Computed values

Ni6In2C [Fm-3m]; DFT-PBEsol; lowest zone-centre optic mode frequency (negative when imaginary): 93.78 1/cm; λep: 0.255; conduction-electron mean free path at 300 K: 6.329 nm
La6P4SeS [C2/m, no. 12]; DFT-r2SCAN; ΔEf: -2.06 eV/atom
MgY2ScC [P4/mmm]; DFT-r2SCAN; ΔEf: -0.38 eV/atom
CsRbMgCdP2 [Pmm2, no. 25]; PET-MAD-S 1.6 (machine-learned potential); excess enthalpy over a mechanical mixture of P4mm CsRbMg2P2 and P4mm CsRbCd2P2: -9.678 meV per atom
MoZr2Se3Te3 [Cm, no. 8]; BEEF-vdW (remark: not the ground state); magnetic moment per atom: 0.24 μB/atom
CoGa2Se4 [I-42m, no. 121]; DFT-HSE06; V/N: 24.2 A^3/atom
SrBa3S4 [R-3m, no. 166]; DFT-PBEsol; V/N: 30.4 A^3/atom
In3BAs3Sb [Pmm2]; sX-LDA; calculated Eg: 0.00 eV
ZnZrF6 (zinc hexafluorozirconate) [R-3, no. 148], uniaxially strained by +1.6% along [0001]; DFT-r2SCAN; strain energy: 1.347 meV per atom; uniaxial stress σ (positive in tension): 1.249 GPa
BaPdO3 [P63/mmc, no. 194]; OFR2; ΔEf: -1.62 eV/atom
Cd3Zn3Se2Te4 [Cm], on the lattice of Cd3Zn3S2Te4; GW (G0W0@r2SCAN); calculated Eg: 1.50 eV
BaTiAs2 [P63/mmc, no. 194], ε_biax = +2.4% in the (0001) plane; vdW-DF3-opt2; electronic DOS in a window of about ±0.2 eV centered on the Fermi energy: 0.322 states/eV per atom
La2Rh3Ge [R-3m, no. 166]; vdW-DF2; V/N: 21.3 A^3/atom
TiZn3 [P4/mmm, no. 123]; HSEsol+SOC (remark: doubtful); Fermi velocity averaged over the Fermi surface: 7.193 10⁵ m/s
Hg2SiS4 [I-42m]; DFT-PBEsol; average electron effective mass: 0.19 mₑ
CuGa2AsTe2 [I-4m2]; DFT-HSE06; V/N: 26.0 A^3/atom
Sb2S2Se [R-3m, no. 166]; rVV10 (remark: without LO-TO splitting); highest phonon wavenumber at q = 0 (without LO–TO splitting): 258 1/cm
AlGeP [P3m1, no. 156]; DFT-r2SCAN (remark: without LO-TO splitting); highest phonon wavenumber at q = 0 (without LO–TO splitting): 440 1/cm
RuCu2 [P-3m1, no. 164]; DFT-r2SCAN; crystal density: 10.21 g cm⁻³; average distance from each atom to its closest neighbor: 2.549 Å; lattice parameter a: 2.596 Å; lattice constant c: 6.359 Å; mean distance d_avg of the 12 nearest atoms from the Ru site: 2.613 Å
BaCaSr4In2O2 [I4/mmm, no. 139]; DFT-HSE06 (remark: without LO-TO splitting); highest phonon wavenumber at q = 0 (without LO–TO splitting): 304 1/cm
InAl5P6 [R3, no. 146]; DFT-PBEsol; lowest zone-centre optic mode frequency (negative when imaginary): 80.43 1/cm; average ε∞: 8.753; n∞ (orientational average): 2.959; signed birefringence (nε − nω): 0.062
MnFe [Cmmm, no. 65]; PET-OMat-S (machine-learned potential); V/N: 11.2 A^3/atom
GaAl4N5 [I-4]; DFT-PBEsol; single-crystal elastic constant C13: 155.3 GPa; single-crystal elastic constant C33: 283.5 GPa; single-crystal elastic constant C44: 172.1 GPa; Poisson's ratio νH in the Hill approximation: 0.255; Vickers hardness HV from an empirical formula: 17.48 GPa; polycrystalline longitudinal elastic wave velocity vl: 9.553 km s⁻¹
Cu2GaTlS4 [I-42m, no. 121]; DFT (LDA); V/N: 19.4 A^3/atom
NbV2Rh3 [P4/mmm, no. 123]; DFT-PBEsol; V/N: 13.9 A^3/atom
Mg5Se2STe2 [Cm, no. 8]; PBEsol+D3 (remark: doubtful: it includes the strain energy of another functional's geometry); ΔEf: -1.08 eV/atom
Na2YSbTe4 [P2/m, no. 10]; DFT-r2SCAN; harmonic mean of the directional hole effective masses: 0.326 mₑ
Sr2Sn [Fm-3m, no. 225]; PBE0; calculated min. direct gap: 1.528 eV
ZnAlBS4 [I-4]; DFT-HSE06; V/N: 18.8 A^3/atom
BaCu2P4 [I4/mmm, no. 139]; DFT-HSE06 (remark: without LO-TO splitting); highest phonon wavenumber at q = 0 (without LO–TO splitting): 487 1/cm
Re2SSe3 [P-3m1, no. 164]; vdW-DF-cx (remark: without LO-TO splitting); highest phonon wavenumber at q = 0 (without LO–TO splitting): 341 1/cm
ZnBr3 [C2, no. 5], cell parameters taken from CdBr3; HSE12 (remark: doubtful: it relaxed to a cell whose proportions differ from the given one's by over 8%); calculated min. direct gap: 4.056 eV